Computed values

When aqueous Si-O scission with HF as the etching species (Si(OSiH<sub>3</sub>)(OH)<sub>2</sub>-OSiH<sub>3</sub> cluster for SiO<sub>2</sub>) (4 further explicit waters, etchant at 1 mol/L, associative path) is calculated with LC-ωPBE-D3(BJ)/SMD//B3LYP-D4 (remark: this method missed its lab check), the Gibbs energy of the reactant complex relative to the separated reactants (25 °C) is 21.7 kJ/mol, the Gibbs energy of the first transition state relative to the separated reactants (Si-F forms, 25 °C) is 64.1 kJ/mol, the Gibbs energy of the first intermediate relative to the separated reactants (adduct, 25 °C) is 44.5 kJ/mol, the Gibbs energy of the second intermediate relative to the separated reactants (adduct, 25 °C) is 51.2 kJ/mol, the Gibbs energy of the third intermediate relative to the separated reactants (adduct, 25 °C) is 47.0 kJ/mol and the Gibbs energy of the product complex relative to the separated reactants (25 °C) is 21.0 kJ/mol. We ran LC-ωPBE-D3(BJ)/SMD//B3LYP-D4 on the aqueous cleavage of the Si-N bond of Si(NH2)(OH)2-NHSiH3 (a cluster model of silicon nitride) by water (3 further explicit waters, in pure water, associative path) (remark: this method missed its lab check) and found that its Gibbs energy of the reactant complex relative to the separated reactants (25 °C) is 17.1 kJ/mol, its Gibbs energy of the first transition state relative to the separated reactants (Si-O forms and 2 H transfers, 25 °C) is 44.5 kJ/mol, its Gibbs energy of the first intermediate relative to the separated reactants (adduct, 25 °C) is -8.8 kJ/mol, its Gibbs energy of the second transition state relative to the separated reactants (H transfer, 25 °C) is 29.3 kJ/mol, its Gibbs energy of the second intermediate relative to the separated reactants (adduct, 25 °C) is 28.3 kJ/mol and its Gibbs energy of the third intermediate relative to the separated reactants (adduct, 25 °C) is 14.0 kJ/mol. When the rupture of the Si–N linkage of Si(OH)<sub>3</sub>-NHSiH<sub>3</sub>, a molecular model of silicon nitride, by F⁻ together with NH<sub>4</sub>⁺ in aqueous medium (3 further explicit waters, etchant at 1 mol/L, its parts already together, associative path) is calculated with LC-ωPBE-D3(BJ)/SMD//B3LYP-D4 (remark: this method missed its lab check), the Gibbs energy of the reactant complex relative to the separated reactants (25 °C) is 10.7 kJ/mol, the Gibbs energy of the first transition state relative to the separated reactants (Si-F forms, 25 °C) is 43.4 kJ/mol, the Gibbs energy of the first intermediate relative to the separated reactants (adduct, 25 °C) is 32.6 kJ/mol, the Gibbs energy of the second transition state relative to the separated reactants (H transfer, 25 °C) is 39.3 kJ/mol, the Gibbs energy of the second intermediate relative to the separated reactants (adduct, 25 °C) is 21.0 kJ/mol and the Gibbs energy of the product complex relative to the separated reactants (25 °C) is 1.9 kJ/mol. We ran LC-ωPBE-D3(BJ)/SMD//B3LYP-D4 on the aqueous cleavage of the Si-O bond of Si(OH)2-O in the ring Si(OH)2O(Si(OH)2O)2 (a cluster model of strained SiO2) by H3PO4 (3 further explicit waters, etchant at 1 mol/L, associative path) (remark: this method missed its lab check) and found that its Gibbs energy of the reactant complex relative to the separated reactants (25 °C) is 4.0 kJ/mol, its Gibbs energy of the first transition state relative to the separated reactants (Si-O forms and H transfer, 25 °C) is 70.7 kJ/mol, its Gibbs energy of the intermediate relative to the separated reactants (adduct, 25 °C) is 47.5 kJ/mol, its Gibbs energy of the second transition state relative to the separated reactants (Si-O breaks and 3 H transfers, 25 °C) is 69.5 kJ/mol and its Gibbs energy of the product complex relative to the separated reactants (25 °C) is 23.8 kJ/mol. When the attack of water that breaks the Si–Si bond of the SiGe cluster model SiH<sub>2</sub>(OH)-Si(GeH<sub>3</sub>)<sub>3</sub> in the aqueous phase (3 further explicit waters, in pure water, direct path with no adduct) is calculated with ωB97M-V/SMD//B3LYP-D4 (remark: this method missed its lab check), the Gibbs energy of the reactant complex relative to the separated reactants (25 °C) is 17.4 kJ/mol, the Gibbs energy of the first transition state relative to the separated reactants (Si-O forms, Si-Si breaks and 2 H transfers, 25 °C) is 89.2 kJ/mol, the Gibbs energy of the intermediate relative to the separated reactants (with the bond broken and a new group on the center, 25 °C) is 60.9 kJ/mol and the Gibbs energy of the product complex relative to the separated reactants (25 °C) is -73.6 kJ/mol. We ran LC-ωPBE-D3(BJ)/SMD//B3LYP-D4 on the aqueous cleavage of the Si-N bond of Si(NH2)2-NH in the ring Si(NH2)2NH(SiH2NH)2 (a cluster model of silicon nitride) by OH⁻ (3 further explicit waters, etchant at 1 mol/L, associative path) (remark: this method missed its lab check) and found that its Gibbs energy of the reactant complex relative to the separated reactants (25 °C) is 34.0 kJ/mol, its Gibbs energy of the first transition state relative to the separated reactants (Si-O forms, 25 °C) is 65.9 kJ/mol, its Gibbs energy of the first intermediate relative to the separated reactants (adduct, 25 °C) is 39.1 kJ/mol, its Gibbs energy of the second transition state relative to the separated reactants (H transfer, 25 °C) is 55.6 kJ/mol, its Gibbs energy of the second intermediate relative to the separated reactants (adduct, 25 °C) is 23.8 kJ/mol and its Gibbs energy of the third intermediate relative to the separated reactants (adduct, 25 °C) is 65.4 kJ/mol. We ran r2SCAN-D4/SMD//B3LYP-D4 on water-induced Si–C bond rupture in a low-κ organosilicate modeled as a Si(CH<sub>3</sub>)<sub>2</sub>(OH)-CH<sub>3</sub> cluster in aqueous solution (3 further explicit waters, in pure water, dissociative path) (remark: this method missed its lab check) and found that its Gibbs energy of the reactant complex relative to the separated reactants (25 °C) is 12.5 kJ/mol, its Gibbs energy of the first transition state relative to the separated reactants (Si-C breaks and 3 H transfers, 25 °C) is 178.4 kJ/mol, its Gibbs energy of the intermediate relative to the separated reactants (with the bond broken and nothing in its place, 25 °C) is 108.0 kJ/mol and its Gibbs energy of the product complex relative to the separated reactants (25 °C) is -89.2 kJ/mol. When the aqueous cleavage of the Si-N bond of SiF3-NHSiH3 (a cluster model of silicon nitride) by HF2⁻ (no further explicit waters, etchant at 1 mol/L, associative path) is calculated with DLPNO-CCSD(T)/CBS//B3LYP-D4 plus ωB97M-V/SMD solvation (remark: this method missed its lab check; with so few waters the separated reactants lie too high, so the etchant seems too reactive), the Gibbs energy of the reactant complex relative to the separated reactants (25 °C) is 10.8 kJ/mol, the Gibbs energy of the first transition state relative to the separated reactants (Si-F forms, 25 °C) is 16.0 kJ/mol, the Gibbs energy of the first intermediate relative to the separated reactants (adduct, 25 °C) is -37.3 kJ/mol, the Gibbs energy of the second transition state relative to the separated reactants (Si-F forms and H transfer, 25 °C) is 8.3 kJ/mol, the Gibbs energy of the second intermediate relative to the separated reactants (adduct, 25 °C) is -101.1 kJ/mol and the Gibbs energy of the product complex relative to the separated reactants (25 °C) is -83.0 kJ/mol. We ran DLPNO-CCSD(T)/CBS//B3LYP-D4 plus ωB97M-V/SMD solvation on HF<sub>2</sub>⁻ attack on a SiH<sub>2</sub>F-GeH<sub>3</sub> cluster representing SiGe with Si–Ge bond rupture in aqueous medium (3 further explicit waters, etchant at 1 mol/L, associative path) (remark: this method missed its lab check) and found that its Gibbs energy of the reactant complex relative to the separated reactants (25 °C) is 29.6 kJ/mol, its Gibbs energy of the first intermediate relative to the separated reactants (adduct, 25 °C) is 15.4 kJ/mol, its Gibbs energy of the second transition state relative to the separated reactants (Si-Ge breaks, 25 °C) is 48.3 kJ/mol, its Gibbs energy of the second intermediate relative to the separated reactants (with the bond broken and a new group on the center, 25 °C) is 40.0 kJ/mol, its Gibbs energy of the third transition state relative to the separated reactants (Si-F forms and H transfer, 25 °C) is 43.3 kJ/mol and its Gibbs energy of the third intermediate relative to the separated reactants (with the bond broken and a new group on the center, 25 °C) is 28.3 kJ/mol. We ran ωB97M-V/C-PCM//B3LYP-D4 on acidic Ga–As hydrolysis (cluster: Ga(OH)<sub>2</sub>(H<sub>2</sub>O)-AsH<sub>2</sub>, model for: GaAs, etchant: aq. H<sub>3</sub>O⁺) (1 further explicit water, etchant at 1 mol/L, hydrolysis) (remark: this method missed its lab check; includes the metal's uptake of water; the metal may hold too few waters; with so few waters the separated reactants lie too high, so the etchant seems too reactive) and found that its Gibbs energy of the reactant complex relative to the separated reactants (25 °C) is -35.5 kJ/mol, its Gibbs energy of the first transition state relative to the separated reactants (H transfer, 25 °C) is 51.3 kJ/mol, its Gibbs energy of the intermediate relative to the separated reactants (with the bond whole and no new group other than water on the metal, 25 °C) is 13.3 kJ/mol and its Gibbs energy of the product complex relative to the separated reactants (25 °C) is 6.4 kJ/mol. We ran LC-ωPBE-D3(BJ)/SMD//B3LYP-D4 on the aqueous cleavage of the Si-O bond of Si(CH3)(OH)2-OSiH3 (a cluster model of a low-k organosilicate) by HF with acetic acid (3 further explicit waters, etchant at 1 mol/L, its parts already together, associative path) (remark: this method missed its lab check) and found that its Gibbs energy of the reactant complex relative to the separated reactants (25 °C) is 15.5 kJ/mol, its Gibbs energy of the first transition state relative to the separated reactants (Si-F forms, 25 °C) is 61.4 kJ/mol, its Gibbs energy of the first intermediate relative to the separated reactants (adduct, 25 °C) is 53.1 kJ/mol, its Gibbs energy of the second intermediate relative to the separated reactants (adduct, 25 °C) is 33.4 kJ/mol, its Gibbs energy of the third transition state relative to the separated reactants (Si-O breaks and 2 H transfers, 25 °C) is 53.2 kJ/mol and its Gibbs energy of the product complex relative to the separated reactants (25 °C) is 11.2 kJ/mol. When the hydrolytic cleavage in water of the germanium–hydrogen bond of germanium modeled as a Ge(GeH<sub>3</sub>)<sub>2</sub>F–H cluster (3 further explicit waters, in pure water, associative path) is calculated with ωB97M-V/C-PCM//B3LYP-D4 (remark: this method missed its lab check), the Gibbs energy of the reactant complex relative to the separated reactants (25 °C) is 22.1 kJ/mol, the Gibbs energy of the intermediate relative to the separated reactants (adduct, 25 °C) is 16.3 kJ/mol, the Gibbs energy of the second transition state relative to the separated reactants (Ge-H breaks and 4 H transfers, 25 °C) is 148.2 kJ/mol and the Gibbs energy of the product complex relative to the separated reactants (25 °C) is 9.2 kJ/mol. We ran ωB97M-V/SMD//B3LYP-D4 on aqueous Si-O scission with H<sub>2</sub>SO<sub>4</sub> as the etching species (Si(OSiH<sub>3</sub>)(OH)<sub>2</sub>-OSiH<sub>3</sub> cluster for SiO<sub>2</sub>) (3 further explicit waters, etchant at 1 mol/L, its parts already together, associative path) (remark: this method missed its lab check) and found that its Gibbs energy of the reactant complex relative to the separated reactants (25 °C) is 15.1 kJ/mol, its Gibbs energy of the first transition state relative to the separated reactants (Si-O forms and 2 H transfers, 25 °C) is 70.3 kJ/mol, its Gibbs energy of the intermediate relative to the separated reactants (adduct, 25 °C) is 63.8 kJ/mol, its Gibbs energy of the second transition state relative to the separated reactants (Si-O breaks, 25 °C) is 69.2 kJ/mol and its Gibbs energy of the product complex relative to the separated reactants (25 °C) is 38.7 kJ/mol. We ran r2SCAN-D4/SMD//B3LYP-D4 on rupture of the silicon–carbon bond of the low-k organosilicate model compound Si(OSiH<sub>3</sub>)<sub>3</sub>-CH<sub>3</sub> by the F⁻ anion in an aqueous medium (3 further explicit waters, etchant at 1 mol/L, associative path) (remark: this method missed its lab check) and found that its Gibbs energy of the reactant complex relative to the separated reactants (25 °C) is 39.7 kJ/mol, its Gibbs energy of the first transition state relative to the separated reactants (Si-F forms, 25 °C) is 53.8 kJ/mol, its Gibbs energy of the intermediate relative to the separated reactants (adduct, 25 °C) is 46.4 kJ/mol, its Gibbs energy of the second transition state relative to the separated reactants (Si-O forms, Si-C breaks and H transfer, 25 °C) is 173.4 kJ/mol and its Gibbs energy of the product complex relative to the separated reactants (25 °C) is -63.8 kJ/mol. When the aqueous cleavage of the Hf-O bond of Hf(OH)3-OHf(OH)3 (a cluster model of HfO2) by oxalic acid (3 further explicit waters, etchant at 1 mol/L, a path on which the metal first binds the new group) is calculated with ωB97M-V/SMD//B3LYP-D4 (remark: this method missed its lab check; includes the metal's uptake of water; the metal may hold too few waters; forms with a further bridge, which can be much lower, were left out), the Gibbs energy of the reactant complex relative to the separated reactants (25 °C) is -108.2 kJ/mol, the Gibbs energy of the first transition state relative to the separated reactants (Hf-O forms, 25 °C) is -95.5 kJ/mol, the Gibbs energy of the first intermediate relative to the separated reactants (with the bond whole and a new group other than water on the metal, 25 °C) is -136.4 kJ/mol, the Gibbs energy of the second transition state relative to the separated reactants (Hf-O forms, 25 °C) is -98.1 kJ/mol, the Gibbs energy of the second intermediate relative to the separated reactants (with the bond whole and a new group other than water on the metal, 25 °C) is -161.0 kJ/mol and the Gibbs energy of the product complex relative to the separated reactants (25 °C) is -133.4 kJ/mol. When the Si–C cleavage reaction of Si(OH)<sub>2</sub>F-CH<sub>2</sub>SiH<sub>3</sub> (a cluster modeling SiC or SiCO) with HF in water (3 further explicit waters, etchant at 1 mol/L, direct path with no adduct) is calculated with ωB97M-V/SMD//B3LYP-D4 (remark: this method missed its lab check), the Gibbs energy of the reactant complex relative to the separated reactants (25 °C) is 19.7 kJ/mol, the Gibbs energy of the transition state relative to the separated reactants (Si-F forms, Si-C breaks and 3 H transfers, 25 °C) is 152.7 kJ/mol and the Gibbs energy of the product complex relative to the separated reactants (25 °C) is -72.3 kJ/mol.